AlIn2GaO6 (P-6m2), in the ScIn2GaO6 lattice; PBEsol (remark: without LO-TO splitting); maximum zone-center phonon frequency (no LO-TO splitting) 636 1/cm
HfVTi2N4 (Pmmm); r2SCAN+D3(BJ)-ATM (remark: doubtful: it includes the strain energy of another functional's geometry); formation energy from the elements -1.77 eV atom⁻¹
MgLuNO (Pmma); r2SCAN; V/N 13.6 Å^3/atom
Bi2GeS (I-42d); PET-MAD-S 1.6 (machine-learned potential); V/N 33.8 Å^3/atom
tetragonal magnesium fluoride; PBEsol; lowest q = 0 optical phonon frequency ν_opt (minus sign if imaginary) 83.42 1/cm; lattice thermal conductivity at room temperature, averaged over x, y and z 20.13 W m-1 K-1; in-plane (⊥ c) lattice thermal conductivity at room temperature 16.68 W m-1 K-1; phonon thermal conductivity along the c-axis at room temperature 27.02 W m-1 K-1; average lattice thermal conductivity of the isotopically pure crystal at room temperature 20.41 W m-1 K-1 [measured: thermal conductivity 15 W/(m K) (293 K), thermal conductivity 21 W/(m K) (single crystal, in the basal plane), thermal conductivity 30 W/(m K) (single crystal, along c)]
HfTi3Zn2 (P4mm); PBEsol; in-plane ρλ product 9.416 10⁻¹⁶ Ω m²; ρ × λ parallel to the c axis 16.36 10⁻¹⁶ Ω m²; ν_VRH 0.301; polycrystalline longitudinal sound velocity 5.074 km s⁻¹; polycrystalline transverse sound velocity 2.705 km s⁻¹; Debye temperature derived from elastic moduli 353.2 K
NaAgS (Cmme); PBEsol; direction-averaged hole mass m_h (harmonic mean) 0.799 m0; Hill shear modulus 7.35 GPa; isotropic Young's modulus in the Voigt–Reuss–Hill (VRH) scheme 20.41 GPa; ν_VRH 0.388; polycrystalline longitudinal sound velocity 3.238 km s⁻¹
CsNa2SbO4 (I-42m); PBEsol; Hill shear modulus 17.86 GPa; isotropic Young's modulus in the Voigt–Reuss–Hill (VRH) scheme 46.46 GPa; C11 78.61 GPa; C12 30.32 GPa; C13 25.90 GPa
Sc5Nb2O12 (C2/m); PBEsol; Debye temperature derived from elastic moduli 443.7 K
CsY2TlSe4 (P-6m2), +0.5% uniaxial strain along [0001]; M06-SX; calculated lowest direct bandgap 3.016 eV
NbRu5Si4 (P4/mmm); r2SCAN; crystal density 9.072 g/cm3; average nearest-neighbor distance 2.509 Å; cell parameter a 2.907 Å; unit-cell parameter c 15.39 Å; ⟨d_NN⟩ (Nb site, 14-fold coordination) 2.902 Å
germanium nitride (Ge3N4) (I-43d); HSE06; calculated E_g 3.48 eV